First-principles data

Task: estimate the r2SCAN+rVV10 result for Co2AgAl in P3m1 (-1% uniaxial strain along [1-100]).
Answer: N(E) within ~0.2 eV of EF 0.437 states/eV per atom, ⟨vF⟩ 4.265 10⁵ m/s, spin polarisation near the Fermi level -35.98 % and maximum local spin moment 2.081 μB

Task: estimate the LDA result for trigonal SnSi6C in No. 156.
Answer: N(E) within ~0.2 eV of EF 0.182 states/eV per atom

Q: What does PBEsol give for Ta2W2Al in I4/mmm?
A: The N(E) within ~0.2 eV of EF is 0.767 states/eV per atom, the Hill-averaged shear modulus GH is 89.30 GPa, the VRH-averaged elastic modulus E is 236.0 GPa, the elastic stiffness c11 is 304.6 GPa, the elastic stiffness c12 is 204.3 GPa and the elastic stiffness c13 is 156.5 GPa.

Q: What does PBEsol give for tetragonal LaNi2P2 in No. 139?
A: The N(E) within ~0.2 eV of EF is 0.371 states/eV per atom, the Hill-averaged shear modulus GH is 85.29 GPa, the VRH-averaged elastic modulus E is 212.3 GPa, the elastic stiffness c11 is 268.2 GPa, the elastic stiffness c12 is 78.84 GPa and the elastic stiffness c13 is 96.52 GPa.

Task: estimate the PBEsol result for TiTaNi2Al4 in Pmm2 (-3% uniaxial strain along [001], other dimensions held).
Answer: N(E) within ~0.2 eV of EF 0.699 states/eV per atom, strain energy 10.31 meV per atom and tension-positive uniaxial stress -8.105 GPa

Task: estimate the r2SCAN result for cubic PdInSn in No. 216.
Answer: N(E) within ~0.2 eV of EF 0.332 states/eV per atom and ⟨vF⟩ 10.84 10⁵ m/s

Task: estimate the optPBE-vdW result for orthorhombic BePb2S3 in No. 71.
Answer: N(E) within ~0.2 eV of EF 0.095 states/eV per atom

Q: What does r2SCAN+D3(BJ)-ATM give for Hf3S3Se2Te in P3m1?
A: The N(E) within ~0.2 eV of EF is 0.155 states/eV per atom.

Q: What does LDA give for cubic Si4C3Ge in No. 215 (+3% (001) biaxial strain, out-of-plane dimension fixed) (remark: doubtful: the k-mesh, or the interpolation on it, may be too coarse)?
A: The N(E) within ~0.2 eV of EF is 0.129 states/eV per atom.

Q: What does r2SCAN+rVV10 give for tetragonal ScTaGa in No. 129 (remark: doubtful)?
A: The N(E) within ~0.2 eV of EF is 0.456 states/eV per atom.

Task: estimate the PBEsol result for trigonal SrLaAu2Ga2 in No. 164.
Answer: N(E) within ~0.2 eV of EF 0.823 states/eV per atom

Q: What does vdW-DF3-opt1 give for ZrIr2Zn in P4/mmm?
A: The N(E) within ~0.2 eV of EF is 0.229 states/eV per atom.

Task: estimate the PBEsol result for hexagonal InCu in No. 194 (P = 5 GPa).
Answer: N(E) within ~0.2 eV of EF 0.428 states/eV per atom and ⟨vF⟩ 10.40 10⁵ m/s

Task: estimate the HSE06 result for BaCa2MgO in P4/mmm (on the lattice of BaSr2MgO).
Answer: N(E) within ~0.2 eV of EF 0.532 states/eV per atom

Task: estimate the r2SCAN+rVV10 result for A15 V3Ge (+2.4% [110] uniaxial strain).
Answer: N(E) within ~0.2 eV of EF 1.335 states/eV per atom, strain energy 3.355 meV per atom and tension-positive uniaxial stress 4.056 GPa

Q: What does HSE03 give for h-TiAl2 ((100) plane strained biaxially by -3%)?
A: The N(E) within ~0.2 eV of EF is 0.318 states/eV per atom, the strain energy is 23.02 meV per atom and the direction-averaged in-plane stress σip (positive for tension) is -8.331 GPa.

Task: estimate the LDA (VWN) result for PtPdCuSn in I-4m2.
Answer: N(E) within ~0.2 eV of EF 0.356 states/eV per atom and ⟨vF⟩ 7.536 10⁵ m/s

Task: estimate the PBEsol result for orthorhombic TaPt5 in No. 65 (P = 8 GPa).
Answer: N(E) within ~0.2 eV of EF 0.716 states/eV per atom

Task: estimate the r2SCAN result for cubic LuAl in No. 221 (+0.8% [001] uniaxial strain).
Answer: N(E) within ~0.2 eV of EF 0.369 states/eV per atom, ⟨vF⟩ 6.917 10⁵ m/s, strain energy 0.197 meV per atom and tension-positive uniaxial stress 0.316 GPa

Task: estimate the PBEsol result for tetragonal Co2NiAl in No. 123 (P = 12 GPa).
Answer: N(E) within ~0.2 eV of EF 1.207 states/eV per atom, ⟨vF⟩ 1.936 10⁵ m/s, spin polarisation near the Fermi level -63.53 % and maximum local spin moment 1.227 μB

Task: estimate the vdW-DF2 result for hexagonal manganese ditelluride in No. 194 (remark: not the ground state).
Answer: N(E) within ~0.2 eV of EF 0.452 states/eV per atom, spin polarisation near the Fermi level 74.27 % and maximum local spin moment 3.307 μB
In the lab, MnTe2 (pyrite, Pa-3) shows an ordered moment of 5 μB (for Mn).

Q: What does PBEsol give for trigonal TiCo2P2 in No. 164?
A: The N(E) within ~0.2 eV of EF is 0.735 states/eV per atom, the Hill-averaged shear modulus GH is 87.24 GPa, the VRH-averaged elastic modulus E is 227.3 GPa, the elastic stiffness c11 is 306.1 GPa, the elastic stiffness c12 is 154.2 GPa and the elastic stiffness c13 is 132.5 GPa.

Task: estimate the optB86b-vdW result for monoclinic Ge2S3 in No. 12.
Answer: N(E) within ~0.2 eV of EF 0.372 states/eV per atom

Q: What does HISS give for monoclinic Hf2TaSe4Te2 in No. 12 (remark: doubtful)?
A: The N(E) within ~0.2 eV of EF is 0.230 states/eV per atom.